- CdSnZn2Te4 (cadmium tin zinc telluride) in I-4, -1.5% uniaxial strain along [001]: LDA strain energy 0.366 meV atom⁻¹, σ (uniaxial, tension positive) -0.234 GPa
- Cs2NaRhF6 (cesium sodium rhodium fluoride) in Fm-3m, +4.5% biaxial strain in the (001) plane: r²SCAN strain energy 12.47 meV atom⁻¹, mean in-plane stress σ∥ (positive = tensile) 2.414 GPa
- ordered Sn0.25Ge0.75O in P1, +0.75% biaxial strain in the (001) plane: r²SCAN+rVV10 strain energy 0.399 meV atom⁻¹, mean in-plane stress σ∥ (positive = tensile) 0.514 GPa
- Cu2ScAlSe4 (copper scandium aluminum selenide) in I-42m, +0.5% biaxial strain in the (001) plane: Hartree-Fock strain energy 0.226 meV atom⁻¹, mean in-plane stress σ∥ (positive = tensile) 0.358 GPa
- ZnCdSn3O8 (zinc cadmium tin oxide) in Cm, +1.5% uniaxial strain along [010]: PET-MAD-S 1.6 (machine-learned potential) strain energy 2.041 meV atom⁻¹, σ (uniaxial, tension positive) 3.382 GPa
- B3As2Sb in I-4m2, +1% biaxial strain in the (001) plane: GGA-PBEsol strain energy 2.438 meV atom⁻¹, mean in-plane stress σ∥ (positive = tensile) 2.598 GPa
- scheelite-type lutetium orthovanadate, +1.2% biaxial strain in the (110) plane: r²SCAN strain energy 2.496 meV atom⁻¹, mean in-plane stress σ∥ (positive = tensile) 2.939 GPa
- intermetallic MgAg2Al2 in C2/m, +1.2% biaxial strain in the (001) plane: HSE06 (remark: doubtful) strain energy 2.070 meV atom⁻¹
- calcium trisulfide in Aea2, -2.25% biaxial strain in the (001) plane: vdW-DF2 strain energy 4.721 meV atom⁻¹, mean in-plane stress σ∥ (positive = tensile) -1.418 GPa
- CaMg2H6 (calcium magnesium hydride) in P4/mmm, +2.4% biaxial strain in the (110) plane, other dimensions held: r²SCAN+D3(BJ)-ATM strain energy 4.944 meV atom⁻¹, mean in-plane stress σ∥ (positive = tensile) 2.718 GPa
- ordered Mg0.25Cd0.75O in P-43m, +1.5% uniaxial strain along [110], other dimensions held: r²SCAN strain energy 1.608 meV atom⁻¹, σ (uniaxial, tension positive) 2.273 GPa
- 33R-silicon carbide in R3m, +1% biaxial strain in the (11-20) plane: PET-OMat-S (machine-learned potential) strain energy 3.353 meV atom⁻¹, mean in-plane stress σ∥ (positive = tensile) 5.098 GPa
- strontium peroxide in Cmcm, +0.75% uniaxial strain along [001]: PET-MAD-S 1.6 (machine-learned potential) (remark: doubtful: it relaxed to a cell whose proportions differ from the given one's by over 8%) strain energy 0.498 meV atom⁻¹, σ (uniaxial, tension positive) 1.208 GPa
- Sc2InN3 (scandium indium nitride) in Immm, +2% uniaxial strain along [100]: GGA-PBEsol strain energy 4.788 meV atom⁻¹, σ (uniaxial, tension positive) 6.692 GPa
- In5Ga2Sb3As4 in R3m, -3.6% uniaxial strain along [0001]: HSE06 strain energy 10.99 meV atom⁻¹, σ (uniaxial, tension positive) -3.340 GPa
- Sn3Pb2Si3 in P3m1, +1% biaxial strain in the (10-10) plane, other dimensions held: GGA-PBEsol strain energy 2.204 meV atom⁻¹, mean in-plane stress σ∥ (positive = tensile) 1.131 GPa